First-principles data

At the LDA level, SiGe$_5$N$_8$ (Pm, no. 6) (-1% uniaxial strain along [010]) shows an electron effective mass of 0.33 electron masses. At the r²SCAN level, Sn2CO6 (C222) shows an electron effective mass of 0.42 electron masses. At the GGA-PBEsol level, scandium aluminate (R32, no. 155) shows an electron effective mass of 1.80 electron masses. At the GGA-PBE level, cubic strontium stannate (on the lattice of BaSnO3) shows an electron effective mass of 0.17 electron masses. According to PBE+D3(BJ), Janus SnSSe (P3m1) (+1% biaxial strain in the (0001) plane) has an electron effective mass of 0.31 electron masses. According to GGA-PBE, MgZnO2 (R-3m) (+2.4% shear strain between [11-20] and [1-100]) has an electron effective mass of 0.27 electron masses. At the GGA-PBE level, Na$_5$LiF$_6$ (C2/m, no. 12) (-1% uniaxial strain along [100]) shows an electron effective mass of 0.59 electron masses. At the LDA level, NaAgO (I4/mmm, no. 139) shows an electron effective mass of 0.53 electron masses.